Simulation summary

amorphous HfO₂ surface with an OH density of 6.7 nm⁻², reaction O-H* + Hf(NO3)4 → O-Hf(NO3)3* + HNO3 at a full inhibitor layer of (dimethylamino)trimethylsilane (bound by SiMe3(NMe2) + H* → SiC3H9* + C2H7N; 2.5 per nm²), less one molecule per cell,, 10 Pa gas pressure, 1.19 nm² cell; transition-state theory on HSE06-D3(BJ)//r2SCAN+rVV10 (remark: not checked against measurements; from a constrained structure, not a true saddle; one patch of a glass that a learned potential made; the true top may be higher; with estimated vibrations); Arrhenius parameter Ea for the rate constant from the adsorbed state at 250 °C: 1.43 eV; common logarithm of the forward reaction rate coefficient (per second, from the adsorbed state) at 250 °C: 0.1; log10 of the reaction probability per surface collision at 250 °C: -2.6
clean TiN (100) facet, reaction Ru(tmm)(CO)3 → Ru(tmm)(CO)2* + CO* (Ru(tmm)(CO)3 = tricarbonyl(trimethylenemethane)ruthenium) at a full inhibitor layer of imidazole (bound by imidazole → C3H3N2* + ½ H2; 3.9 per nm²), 10 Pa gas pressure, 1.78 nm² cell; transition-state theory on rev-vdW-DF2//r2SCAN+rVV10 (remark: not checked against measurements; from a constrained structure, not a true saddle; other bonds change too; the inhibitors move aside, over an unknown barrier; the product can fall back, so it assumes a further step that takes 1 s; with estimated vibrations); lg(r_net / s⁻¹) per site, competing pathways excluded, T = 150 °C: -28.0; lg(r_net / s⁻¹) per site, competing pathways excluded, T = 250 °C: -25.2; lg(r_net / s⁻¹) per site, competing pathways excluded, T = 350 °C: -23.3
amorphous SiO2 with 4.1 OH per nm², reaction O-[C3H9Si]* + Y(MeCp)3 → O-Y(MeCp)2* + [C3H9Si]MeCp (Y(MeCp)3 = tris(methylcyclopentadienyl)yttrium) at a full inhibitor layer of (dimethylamino)trimethylsilane (bound by SiMe3(NMe2) + H* → SiC3H9* + C2H7N; 2.8 per nm²), 1.45 nm² cell; r2SCAN+rVV10 (remark: not checked against measurements; one patch of a glass that a learned potential made; the slab has a lower form); energy of the separated products relative to the separated reactants: 0.83 eV
W (110), bare, reaction [C4H9S]* + MoF6 → F* + [C4H9S]MoF5* at a full inhibitor layer of butanethiol (bound by BuSH → C4H9S* + ½ H2; 6.1 per nm²), 1.48 nm² surface unit cell; optB88-vdW//r2SCAN+rVV10 (remark: not checked against measurements; the top may be a constrained point on the way into the layer); energy of the transition state with respect to the separated reactants: 0.97 eV